DFT results

fluorinated monoclinic HfO2(-111), with 18.3 F per nm², Hf atom (bonded to 3 N and 5 C, and to F of the surface) of intact adsorbed HfCp(NMe2)3, coverage 0.76 per nm² | PBEsol ΔSCF on r2SCAN+rVV10 geometries (remark: its lab check passed, but had no case like this; the surface is metastable, as it has a lower form; its calibration, in a metal, may not carry over; a bond of the surface opens; less sure for a transition metal in a compound) | Hf 4f7/2 BE (vs. E_vac of the adsorbate-free surface, one-point calibration to experiment): 22.16 eV